Task: estimate the DFT-HSE06 result for cubic BaSnO3 [Pm-3m].
Answer: assured hole density-of-states effective mass (HSE06) 5.17 m0